Within harmonic transition-state theory on rev-vdW-DF2, the reaction MoO(acac)* → Mo(acac)* + O* on Mo(321) (acac: acetylacetonate) (remark: this method missed its lab check on barriers; the barrier may be far too high, as the path may not begin at the reactant's lowest pose) is found to have a log10 of the forward rate coefficient in s⁻¹ at 200 °C of 0.0, a log10 of the forward rate coefficient in s⁻¹ at 300 °C of 2.2, a log10 of the forward rate coefficient in s⁻¹ at 400 °C of 3.7 and a log10 of the site-normalized backward rate constant in s⁻¹ at unit coverages, 300 °C of 5.4.
Within r2SCAN-D4//ωB97X-D3(BJ), the gas-phase dissociation GeMeF3 → GeMeF2 + F (remark: not checked against measurements) is found to have a 0 K bond dissociation energy of 5.43 eV.
Within DFT-PBEsol, the band of the skeletal bend at B bonded to two Cl and Si (mixed with the skeletal bend at Si bonded to B and three Si; motion of the slab's own bonds; one mode per cell) at the reacting site after the step Si-H* + BCl3 → Si-BCl2* + HCl on H/Si(100)-(2×1) at 1 ML coverage (one H on each dimerized Si) (in-plane cell area of 1.2 nm²) (remark: not checked against measurements; the product may have lower forms; less sure, as it couples to atoms that were held) is found to have a surface-normal component of the infrared intensity per cell of 0.0 km/mol.
Within r2SCAN+rVV10, polar orthorhombic (Pca21) Hf0.5Zr0.5O2 with Gd on 6.25% of the cation sites and compensating vacancies on 1.56% of the O sites ((001) film at -3% biaxial strain, one quasi-random Hf15Zr15Gd2O63 cell, uniform polarization reversal with oxygen crossing the cation planes, through Pbcm) (remark: this method missed its lab check; real films switch at far lower fields) is found to have an intrinsic Ec from the steepest slope of the path (forward) of 17.9 MV/cm and an intrinsic coercive field from the maximum slope of the switching path, backward of 15.7 MV/cm.
Within ωB97M-V//ωB97X-D3(BJ), the gas-phase dissociation GaMe(PH3)⁺ → Ga(PH3)⁺ + CH3 (remark: not checked against measurements) is found to have a D(0 K) of 0.91 eV.
Si(nPr)Cl3 adsorbed on bare β-Mo2N(001) (coverage 0.69 per nm², reacted: split into SiC3H7Cl2 (on Mo) and Cl (on Mo), 1 Si-Cl bond opened) was studied in r2SCAN+rVV10 (remark: this method missed its lab check; the surface is metastable, as it has a lower form; other products may be lower), where its E_ads for reactive adsorption from the gas phase (negative if exothermic) equals -3.71 eV.
a reconstruction of the clean β-phase Si3N4 (0001) face, with 5.3 N removed per nm² and 3 F put in place of each (surface area of 1.50 nm² per cell) was studied in r2SCAN+rVV10 (remark: a rebuilt layer, which a real surface needn't reach), where its shift of the vacuum level from the unmodified surface, relative to the potential deep in the slab equals 1.35 eV.
Within r2SCAN with semicore states, an O atom (bonded to 2 In and 2 Zn at 2.10 to 2.37 Å) in amorphous InGaZnO4 of low density (4.75 g/cm³) (defect-free, quenched sample 2) (remark: such values missed their lab check; a learned potential made the glass) is found to have a ¹⁷O quadrupole coupling constant (C_Q) of -2.04 MHz.
Within r2SCAN + SOC + Boltzmann transport with a constant mean free path, NbBe12 in I4/mmm (r2SCAN structure) (remark: the same calculation in r2SCAN missed its lab check) is found to have an effective carrier density derived from the magnitude of the averaged Hall coefficient at 295 K of 1.37 ×10²² cm⁻³ and a μH(295 K) per nm of mean free path of 2.84 cm2/V·s.
the reaction Rh(CH2CHCHCH2)(Cp)* → Rh(CH2CHCHCH)(Cp)* + H* on Rh(111) was studied in r2SCAN+rVV10//rev-vdW-DF2 (remark: this method puts whole depositions too far uphill; the slab's lower magnetic state isn't used), where its reaction energy E_rxn, non-interacting separate adsorbates equals -0.72 eV.
the aqueous half-reaction [SnCl4(OH)2]²⁻ + 2 H⁺ + 2 e⁻ ⇌ [SnCl4]²⁻ + 2 H2O was studied in r2SCAN-D4/SMD//B3LYP-D4 with no outer waters (remark: the same calculation in ωB97M-V/SMD missed its lab check; the method's mean absolute error on like measurements is 0.26 V), where its E° vs SHE equals 0.19 V.
Within transition-state theory on r2SCAN+rVV10, one CO molecule in porous organosilicate glass (SiCOH) with two methyl groups to three Si (modelled as Si27C18O45H54) (remark: not checked against measurements; the glass is a bond-switching model; uncertain by an order of magnitude or more; a real film may be far more permeable; in some cells what the saddle joins is unconfirmed, or a lower path may be missing, or the top is approximate, as no saddle converged, or the gas only turns or shifts at the saddle) is found to have a base-10 logarithm of the dilute-gas permeability P in mol/(m s Pa) at 25 °C, median across 5 cells of -11.7, a base-10 logarithm of the dilute-gas permeability P in mol/(m s Pa) at 200 °C, median across 5 cells of -12.1 and a base-10 logarithm of the dilute-gas permeability P in mol/(m s Pa) at 400 °C, median across 5 cells of -12.3.